AlH(CH3)2 adsorbed on Al-terminated θ-CuAl2(001) precovered with 2.2 acac per nm² (1.83 nm² cell, acac: acetylacetonate) was studied in r2SCAN+rVV10//rev-vdW-DF2 (remark: the same calculation in rev-vdW-DF2 missed its lab check on clean surfaces; the surface itself rearranges; the layer rearranges into a lower form than its reference; the clean surface's cell may differ in width), where its change in adsorption energy from the clean surface (positive if weaker) equals 0.06 eV.